First-principles data

[r2SCAN+U] BaCo2V2O8 (space group I41/acd): density = 4.93 g/cc, E_hull (compound itself excluded from the hull) = -23 meV per atom
[r2SCAN+rVV10] Cd4Te3Se (space group Pmm2): density = 5.74 g/cc, E_hull (compound itself excluded from the hull) = 8 meV per atom, E_coh = 2.50 eV atom⁻¹
[r2SCAN+rVV10] SrZr(PO4)2 (space group P-1), (001) surface: depth of the conduction band minimum below the vacuum level in semilocal DFT = 3.45 eV, semilocal IP = 8.34 eV
[HSE06] La3CuGeSe7 (space group P63): net magnetization = 0.0 μB per atom
[r²SCAN] Y2Zn3 (1 2 5) (space group Immm): γ_surf = 1.2 J/m^2
[r²SCAN] ZrTi6Sn4 (space group R-3m): ΔH_f = -0.4 eV atom⁻¹
[r²SCAN] tetragonal CdP2, interstitial silver atom: lattice volume expansion due to a single silver interstitial = 11.8 Å^3, ΔM_tot of the cell on adding one Ag atom = 0.00 μ_B
[r2SCAN+rVV10] NASICON-type NaHf2(AsO4)3: elongation of the equilibrium morphology = 1, Wulff shape flatness = 1.11, relative area of the most exposed facet family in the Wulff construction = 74 %, average surface energy of the equilibrium crystal shape = 0.94 J/m^2, formation energy of a 5 nm nanoparticle = -2.192 eV atom⁻¹, sphericity of the Wulff shape = 0.87
[r2SCAN+rVV10] Ca2Pd3Cu (space group R-3m): net magnetization = 0.0 μB per atom
[the study of adsorption in HSE06+D4 (starting from r2SCAN's structures)] Pd4PbAs3 (space group Imm2), (101) surface: CO adsorption energy (HSE06+D4) = -0.76 eV
[r2SCAN+rVV10] GeTeS (space group P21/c): ΔH_f = -0.2 eV atom⁻¹
[r2SCAN+rVV10] Cs2Pb2Se3 (space group I213): density = 4.79 g/cc, E_hull (compound itself excluded from the hull) = 86 meV per atom, E_coh = 3.16 eV atom⁻¹
[r2SCAN+rVV10] BeSO4 (1 0 0) (space group I-4), atoms: as cut: semilocal IP = 9.47 eV, depth of the conduction band minimum below the vacuum level in semilocal DFT = 1.59 eV
[r²SCAN] Lu2Mo4O15 (space group P21/c): ΔH_f = -2.6 eV atom⁻¹
[the study of doping limits (r2SCAN, against HSE06's band edges)] stannite-type Ag2ZnSnS4: E_CBM − E_pin for n-type doping = 0.22 eV, p-type doping limit relative to the valence band maximum = 0.07 eV, higher of the two doping limits, each measured into the gap from its band edge = 0.22 eV
[PBE0] Zr7Nb(P2O7)8 (space group P-1) (remark: the magnetic order is undecided): largest atom-resolved magnetic moment = 0.49 μ_B, saturation magnetic polarisation J_s = 0.01 T
[r²SCAN] BaNiZn2 (space group Cmcm): density = 6.30 g/cc, E_hull (compound itself excluded from the hull) = 9 meV per atom, E_coh = 2.62 eV atom⁻¹, DOS at the Fermi level = 0.53 per eV per atom
[HSEsol] Ag3SbS4 (space group Pmn21): calculated bandgap = 1.2 eV
[r²SCAN] KPd2Se3 (space group P-3m1): net magnetization = 0.0 μB per atom
[PBEsol] CoSn2 (space group I4/mcm): density = 9.25 g/cc, E_hull (compound itself excluded from the hull) = 5 meV per atom, DOS at the Fermi level = 0.51 per eV per atom
[r²SCAN] Cu5Ge2 (space group Cmcm), interstitial P (remark: with one Cu atom pushed out of its site): lattice volume expansion due to a single phosphorus interstitial = 17.3 Å^3
[r²SCAN] Gd5MgAl4 (space group P4/mmm): ΔH_f = -0.3 eV atom⁻¹
[HSE06, of the electrons alone, at long wavelengths] α-SrTa2O6: birefringence magnitude = 0.157, refractive index n = 2.045
[r2SCAN+rVV10] Ta2V3Ru (space group R-3m): mean atomic volume = 15 Å3/atom